(111)-oriented nickel with a clean surface, etch step CH3F(g) → CH3 (on 3 Ni) + F (on 3 Ni) (CH3F breaking its C-F bond), 0.83 nm² supercell by r2SCAN+rVV10 => r(F-C) at the TS, bond broken 1.93 Å, lower bound on the barrier's imaginary frequency along the reaction coordinate at the transition state 535 1/cm